Computed values

## O₂Si≡Si• centre near the SiO2/Si(001) interface, model 2, 0.9 Å into the amorphous SiO2 from interface 1, total charge 0, reaction: Si-H + H2O → Si-OH + H2
HSE results
remark: one path at one site in one model; the products have a lower arrangement; not checked against measurements
reverse barrier: 1.41 eV
energy of reaction (final minus initial state): 0.16 eV

## hydroxylated α-cristobalite SiO2(101) with 4.9 single silanols per nm², reaction O-Mo(NMe2)3* + H2O → O-Mo(NMe2)2(OH)* + HNMe2 (co-reactant's ligand exchange; following O-H* + Mo(NMe2)4 → O-Mo(NMe2)3* + HNMe2; the grafted Mo is bonded to one O of the surface), 1.63 nm² cell
RPBE//r²SCAN+rVV10 results
remark: r2SCAN+rVV10 missed its lab check on barriers; a lower path may exist; a structure isn't fully relaxed
activation energy of the reverse reaction starting from the adsorbed products: 0.41 eV
energetic span δE, max(Ej − Ei) with state j after state i, desorption included: 0.55 eV

## Si(100)-(2×1) passivated with one H per dimer atom (two per dimer), etch step (*Si)2(*SiH)SiF + HF(g) + NH3(g) → (*Si)2SiF2 + *SiH2 + NH3(g) (HF breaking the Si-Si dimer bond, with NH3 as the proton's relay), 1.18 nm² cell
rev-vdW-DF2//r²SCAN+rVV10 results
remark: r2SCAN+rVV10 missed its lab check on barriers; a higher saddle may lie on the way; the saddle covers only a later part of the step; the saddle covers only part of the step
Ea,rev (from the adsorbed products): 1.15 eV

## O-vacancy defect near the interface of an amorphous Al2O3 film on amorphous InGaZnO4, 0.2 Å into the amorphous InGaZnO4 from interface 1, total charge +1, reaction: H in the O vacancy → the vacancy + H on a nearby anion
HSE results
remark: one path at one site in one model; the products have a lower arrangement; not checked against measurements
reverse barrier: 1.24 eV
energy of reaction (final minus initial state): 0.45 eV